First-principles data

r2SCAN gives InAlP2 (space group I-42d) a band gap pressure coefficient of -19.0 meV/GPa, a computed derivative of the band gap with respect to ln V of 1.50 eV, a computed dE_g^dir/d ln V of 1.50 eV and a bulk modulus of 79.3 GPa.

r2SCAN gives ordered Ba0.5Sr0.5Ni (space group #38) an electronic density of states at the Fermi level N(EF) of 0.53 per eV per atom.

r2SCAN predicts that Ti2NbSi (space group P4/mmm) has an average QTAIM atomic volume of Ti of 11.3 Å³, an average QTAIM atomic volume of Nb of 19.0 Å³ and an average QTAIM atomic volume of Si of 21.3 Å³.

r2SCAN predicts that TiGeSb (space group #129) has a ρλ along the worst axis of 48.2 ×10⁻¹⁶ Ω m².

r2SCAN+rVV10 predicts that C2H8AgAsF6N2 (space group Pnma) has a 4d orbital population per Ag atom (occupied states) of 9.8, an occupied Ag 4d band center relative to the valence band maximum of -1.91 eV, a 2p orbital population per C atom (occupied states) of 2.9, an occupied C 2p band center relative to the valence band maximum of -5.65 eV, a 4s orbital population per As atom (occupied states) of 0.6 and an occupied As 4s band center relative to the valence band maximum of -12.13 eV.

r2SCAN gives HfCu8In3 (space group #160) a ΔHf of -0.1 eV/atom.

r2SCAN gives TlAg2(CO3)2 (space group #2) a density of states effective mass for electrons of 9.4 mₑ, a NC (300 K) of 7.2e+20 cm^-3, a spacing of the two lowest conduction bands in the spin channel of the CBM of 2.52 eV, a mh* of 1.4 mₑ, a hole DOS effective mass of 7.2 mₑ and a Nv at 300 K of 4.8e+20 cm^-3.

r2SCAN gives ScCu5Al2 (space group #123) a Vzz at the Sc nucleus of -1.29 ×10²¹ V/m², an EFG asymmetry (Sc) of 0.00, an absolute value of the nuclear quadrupole coupling constant of scandium of 6.88 MHz and a highest zero-field quadrupole resonance frequency of the Sc nuclei of 1.47 MHz.

r2SCAN predicts that MgHf2Ti (space group P4/mmm) has a shear modulus of 44.1 GPa, a Young's modulus (Y) of 112 GPa, a Poisson ratio of 0.27, a crystallographic density Dx of 8.47 g cm⁻³, a bulk modulus of 80.9 GPa and an A^U of 0.82.

r2SCAN+rVV10 gives Tl2ZrBr4Cl2 (space group #12) a hull distance of 0.0 meV/atom, an energy of cohesion of 3.65 eV/atom, a crystallographic density Dx of 5.47 g cm⁻³ and a ΔHf (incl. SOC) of -1.472 eV/atom.

r2SCAN+U+rVV10 gives InCrCl6 (space group C2) an atomic volume of 24 Å^3/atom.

r2SCAN gives BaPdP2 (space group #63) an ε2^inter(0.5 eV) of 56, an ε2^inter(0.75 eV) of 35, an ε2^inter(1 eV) of 21, an ε2^inter(1.25 eV) of 13, an ε2^inter(1.5 eV) of 9.9 and an ε2^inter(2 eV) of 7.5.